DFT results

According to DFT-HSE06, tetragonal Y-Cu-Al compound Y₂CuAl (P4/mmm, No. 123) has a DOS within ~0.2 eV of EF of 0.484 states/eV per atom and a mean Fermi velocity ⟨vF⟩ of 4.988 10⁵ m/s.
According to DFT-PBEsol, tetragonal ordered Ta₀.₇₅Nb₀.₂₅Ru (I4/mmm, No. 139) (+1.6% [110] uniaxial strain, lateral dimensions fixed) has a DOS within ~0.2 eV of EF of 0.838 states/eV per atom, an elastic strain energy of 5.099 meV per atom and a σ (uniaxial, tension positive) of 6.672 GPa.
At the rev-vdW-DF2 level, 1T-HfTe₂ (P3̄m1, No. 164) (-3.6% equibiaxial strain in (0001)) shows a DOS within ~0.2 eV of EF of 0.321 states/eV per atom, a mean Fermi velocity ⟨vF⟩ of 5.760 10⁵ m/s, an elastic strain energy of 21.15 meV per atom and an average of the two in-plane principal stresses (tension taken as positive) of -3.160 GPa.
According to DFT (LDA), tetragonal manganese cobalt aluminum germanide Mn₂Co₄AlGe (P4/mmm, No. 123) (ε_[001] = +3%, uniaxial) has a DOS within ~0.2 eV of EF of 0.442 states/eV per atom, a spin polarization near EF of 89.44 % and a maximum atom-resolved spin moment of 2.743 μ_B.